First-principles data

Formula	Symmetry	System	Method	Remark	Result
Pt2S2SeTe	#6	I atom occupying a Te lattice site (ITe), substitution level 1/4	PBE+D3(BJ)	-	energy of substitution 0.41 eV
HfNiO3	#148	neutral Hf monovacancy (VHf), 40-site supercell, all Δμ = 0 relative to the elemental phases	GGA-PBE	doubtful	defect formation enthalpy ΔHf 9.45 eV
Ge5N8Sn	#6	neutral Ge monovacancy (VGe) (site 1 of 5), 28-site supercell, all Δμ = 0 relative to the elemental phases	GGA-PBE	-	defect formation enthalpy ΔHf 8.49 eV
CdMgS4Zn2	#156	neutral Cd monovacancy (VCd), +1.5% biaxial (0001) strain, 32-atom supercell, elemental reference states	GGA-PBEsol	-	defect formation enthalpy ΔHf 3.87 eV